Simulation summary

Task: estimate the PBEsol on r2SCAN+rVV10 geometries result for rocksalt MgO with 2 Mg replaced by Be in a supercell of 16 formula units (one quasi-random atomic arrangement, (111) film strained +2% along both in-plane directions, symmetry P1, pseudo-cubic axes a, b, c from shortest to longest) (remark: not checked against measurements).
Answer: mean Be Born charge Z* parallel to a 1.88 e, average Born effective charge of Be along the b axis 1.88 e, avg. Be Born effective charge (BEC, cc component) 1.92 e, mean Mg Born charge Z* parallel to a 1.98 e, average Born effective charge of Mg along the b axis 1.98 e and avg. Mg Born effective charge (BEC, cc component) 1.98 e

Q: What does PBEsol on r2SCAN+rVV10 geometries give for an anatase TiO2 supercell of 8 formula units with 1 Be and 2 Sb substituting for Ti (relaxed to zero stress, lowest-energy configuration sampled, SG P1, axes as in ideal anatase, a ≤ b) (remark: not checked against measurements)?
A: The mean Be Born charge Z* parallel to a is 1.96 e, the average Born effective charge of Be along the b axis is 2.38 e, the avg. Be Born effective charge (BEC, cc component) is 2.23 e, the mean O Born charge Z* parallel to a is -2.54 e, the average Born effective charge of O along the b axis is -2.59 e and the avg. O Born effective charge (BEC, cc component) is -2.34 e.

Task: estimate the PBEsol on r2SCAN+rVV10 geometries result for rutile TiO2 codoped with 1 Be_Ti and 2 Ta_Ti per 16 f.u. (lowest-energy configuration in the search, zero-stress geometry, symmetry Cm, a ≤ b along the parent rutile axes) (remark: not checked against measurements; the rutile cell is partly reconstructed; the rutile cell can't hold a distortion that may lower it).
Answer: mean Be Born charge Z* parallel to a 2.34 e, average Born effective charge of Be along the b axis 1.84 e, avg. Be Born effective charge (BEC, cc component) 2.54 e, mean Ti Born charge Z* parallel to a 5.82 e, average Born effective charge of Ti along the b axis 5.93 e and avg. Ti Born effective charge (BEC, cc component) 7.30 e

Task: estimate the PBEsol on r2SCAN+rVV10 geometries result for rocksalt MgO with 8 Mg replaced by Be in a supercell of 16 formula units (space group P1, single quasi-random configuration, relaxed stress-free cell, referred to pseudocubic axes a ≤ b ≤ c) (remark: not checked against measurements; the rock-salt cell is probably only metastable).
Answer: mean Be Born charge Z* parallel to a 1.84 e, average Born effective charge of Be along the b axis 1.80 e, avg. Be Born effective charge (BEC, cc component) 1.78 e, mean Mg Born charge Z* parallel to a 1.98 e, average Born effective charge of Mg along the b axis 1.98 e and avg. Mg Born effective charge (BEC, cc component) 2.03 e

Task: estimate the PBEsol on r2SCAN+rVV10 geometries result for rocksalt MgO with 4 Mg replaced by Be in a supercell of 16 formula units (one quasi-random atomic arrangement, (001) film strained -2% along both in-plane directions, symmetry P1, pseudo-cubic axes ordered a ≤ b) (remark: not checked against measurements).
Answer: mean Be Born charge Z* parallel to a 1.90 e, average Born effective charge of Be along the b axis 1.91 e, avg. Be Born effective charge (BEC, cc component) 1.82 e, mean Mg Born charge Z* parallel to a 1.95 e, average Born effective charge of Mg along the b axis 1.96 e and avg. Mg Born effective charge (BEC, cc component) 1.99 e

Q: What does PBEsol on r2SCAN+rVV10 geometries give for anatase TiO2 with 1 Be for Ti and 2 F for O in 16 formula units (lowest arrangement found, stress-free, space group P1, the ideal anatase cell's axes a ≤ b) (remark: not checked against measurements)?
A: The mean Be Born charge Z* parallel to a is 2.50 e, the average Born effective charge of Be along the b axis is 2.13 e, the avg. Be Born effective charge (BEC, cc component) is 2.54 e, the mean Ti Born charge Z* parallel to a is 6.32 e, the average Born effective charge of Ti along the b axis is 6.45 e and the avg. Ti Born effective charge (BEC, cc component) is 5.47 e.